Calculated properties

When TiCoGa (P-62m) is calculated with DFT (r2SCAN), the (ρλ)_max (worst transport axis) is 33.3 ×10⁻¹⁶ Ω m² and the spin polarization of the current is 11 %. When Hf<sub>3</sub>In<sub>3</sub>Al<sub>2</sub> (P-62m) is calculated with DFT (r2SCAN), the (ρλ)_max (worst transport axis) is 46.8 ×10⁻¹⁶ Ω m². When scandium trialuminide (ScAl<sub>3</sub>) (P6<sub>3</sub>/mmc) is calculated with DFT (r2SCAN), the (ρλ)_max (worst transport axis) is 22.9 ×10⁻¹⁶ Ω m². When niobium digermanide (NbGe<sub>2</sub>) (I4/mmm) is calculated with DFT (r2SCAN), the (ρλ)_max (worst transport axis) is 17.5 ×10⁻¹⁶ Ω m². We ran DFT (r2SCAN) on La9Sn3N2 (P-3m1) and found that its (ρλ)_max (worst transport axis) is 30.3 ×10⁻¹⁶ Ω m² and its spin polarization of the current is -22 %. When MgCuAl (Cmcm) is calculated with DFT (r2SCAN), the (ρλ)_max (worst transport axis) is 16.2 ×10⁻¹⁶ Ω m². We ran DFT (r2SCAN) on Lu<sub>2</sub>Ni<sub>3</sub>B<sub>6</sub> (Cmmm) and found that its (ρλ)_max (worst transport axis) is 22.6 ×10⁻¹⁶ Ω m² and its spin polarization of the current is 6 %. When Sr<sub>2</sub>Pd<sub>3</sub>Zn<sub>4</sub>Ga (P-4m2) is calculated with DFT (r2SCAN), the (ρλ)_max (worst transport axis) is 20.4 ×10⁻¹⁶ Ω m². We ran DFT (r2SCAN) on Au<sub>4</sub>BiSb (Amm2) and found that its (ρλ)_max (worst transport axis) is 19.4 ×10⁻¹⁶ Ω m². When La<sub>2</sub>Pd<sub>6</sub>As<sub>3</sub> (P-62m) is calculated with DFT (r2SCAN), the (ρλ)_max (worst transport axis) is 33.8 ×10⁻¹⁶ Ω m². We ran DFT (r2SCAN) on SrCoN<sub>3</sub> (Cmcm) and found that its (ρλ)_max (worst transport axis) is 610 ×10⁻¹⁶ Ω m². We ran DFT (r2SCAN) on RuPt<sub>4</sub> (R-3m) and found that its (ρλ)_max (worst transport axis) is 8.33 ×10⁻¹⁶ Ω m².